Calculated properties

yttrium bismuth tin oxide YBiSnO6 in #33 by r2SCAN+rVV10 → mean atomic volume 13 Å³/atom
iron vanadium sulfide Fe8VS8 in #225 by r2SCAN meta-GGA → calculated density 4.28 g/cc, decomposition energy (negative if stable) 32 meV per atom, cohesive energy 4.43 eV/atom, electronic DOS g(E_F) 0.42 per eV per atom
calcium yttrium manganese oxide CaYMn2O6 in #26 by r2SCAN meta-GGA → energy of the lowest non-altermagnetic order relative to the lowest altermagnetic order -21.7 meV per magnetic atom
NiBF6 in #1 by r2SCAN+U → calculated density 2.84 g/cc, decomposition energy (negative if stable) 30 meV per atom